Formula & Case & Functional & Remark & Surface formation energy [J/m2] \\
\hline
(110) half-Heusler TiIrAs surface & slab thickness = 8.3 Å & vdW-DF3-opt1 & doubtful: it includes the strain energy of another functional's geometry & 2.0 \\